First-principles data

formula	space group	method	incompressibility [GPa]
Zn11Se10Cl2	P-4m2	r²SCAN+rVV10	48
La2WO6	P212121	r2SCAN meta-GGA	119
Th2Sc3RbSe6	P-3m1	r2SCAN meta-GGA	71
TaLu2C2Sb	P63/mmc	r2SCAN meta-GGA	144
Ge3SeS2	C2/m	r²SCAN+rVV10	35
W5Sc2B7	Cmcm	r2SCAN meta-GGA	286
Al2ZnRh	Cmme	r2SCAN meta-GGA	155
Hf8Ra3N12	P-3m1	r2SCAN meta-GGA	154
LiMgPt2	Fm-3m	r2SCAN meta-GGA	126
MnP-type molybdenum monoarsenide	Pnma	r²SCAN+rVV10	186
Zn2LuCsTe4	P-3m1	r²SCAN+rVV10	39
Sc2PbO4	Pnma	r2SCAN meta-GGA	151
VGeSi	P3212	r2SCAN meta-GGA	164
OsMgSr2Si2	P4/nmm	r2SCAN meta-GGA	52
Ir3Tb2Si	P63/mmc	r2SCAN meta-GGA	188
Ti8O15	C2/m	r2SCAN meta-GGA	189
W6CsN9	P-62m	r2SCAN meta-GGA	119
NaGaO2	Pna21	r2SCAN meta-GGA	82
ScHo3Li4Te8	P-3m1	r²SCAN+rVV10	37
Pt6Ni26Ge30BSb	Pm	r2SCAN meta-GGA	148
VCuS3	Pnma	r2SCAN meta-GGA	50
CuPdBa6	P-31c	r2SCAN meta-GGA	12
TiPb2S4	Pbam	r²SCAN+rVV10	31
Zn2NiSc3N	Fd-3m	r2SCAN meta-GGA	124
CuNiO2	C2/m	r2SCAN meta-GGA	182
HgV2O6	P-1	r²SCAN+rVV10	47
Ta2W5	C2/m	r2SCAN meta-GGA	285
Sc2TeS2	R-3m	r2SCAN meta-GGA	25
TiZr2C2	P-3m1	r²SCAN+rVV10	153
CoLiP	P4/nmm	r2SCAN meta-GGA	75
AlNb2SiAs2	P-4m2	r2SCAN meta-GGA	151
Pb2GeO6	P321	r2SCAN meta-GGA	161